Simulation summary

crystal & symmetry & case & functional & remark & result \\
\hline
Hf3ZrO8 & P-1, no. 2 & - & r²SCAN & without LO-TO splitting & highest-frequency Γ mode without LO–TO splitting 784 cm^-1 \\
Co3Ni2Pt3Cu & C2, no. 5 & - & r²SCAN & - & enthalpy of formation -0.08 eV atom⁻¹ \\
Li3Mg3Pd3Si2P & Imm2, no. 44 & - & r²SCAN & - & magnetic moment per atom 0.00 μ_B/atom \\
ScHfIr4BeAl & P4/mmm, no. 123 & - & GGA-PBEsol & - & V/N 14.5 Å^3/atom \\
NaMgPd3Hg4 & P6/mmm, no. 191 & - & r²SCAN & - & highest Γ-point phonon frequency without LO–TO splitting 228 cm^-1; min. optical phonon freq. 39 cm^-1; in-phase vibration frequency of Na and its periodic replicas 85 cm^-1 \\
MgOsB2 & Pnma, no. 62 & - & r²SCAN & - & magnetic moment per atom 0.00 μ_B/atom \\
KCuO2 (potassium cuprate(III)) & Cmcm, no. 63 & temperature: 300 & r2SCAN+U & - & phonon thermal conductivity κph in the direction where it is highest, from the Boltzmann equation with r2SCAN+U at room temperature 13.32 W/(m K); directionally averaged isotopically pure lattice thermal conductivity κ_lat at room temperature from the Boltzmann transport equation with r²SCAN+U 6.34 W/(m K); Γ_4ph/Γ_total of heat-carrying phonons at room temperature (r2SCAN+U, BTE) 14.8 %; r2SCAN+U BTE phonon MFP at 50% thermal conductivity accumulation at room temperature 8.3 nm; κL along a at room temperature (BTE, r2SCAN+U) 2.09 W/(m K); b-axis lattice thermal conductivity κl at room temperature from Boltzmann transport theory at the r²SCAN+U level 3.36 W/(m K) \\
Al5Pb2Te2 & P4/m, no. 83 & - & r²SCAN & - & ratio of the second-largest to the largest principal plasma energy 1; total solar absorptance of a smooth, flat surface 30 %; visible light transmission (VLT) at 10 nm film thickness 9 %; Q_LSP (−ε′/ε″) at 250 nm 2.46; optical reflectance for 250 nm light 77 %; absolute reflectance anisotropy between polarizations at 250 nm 6 points \\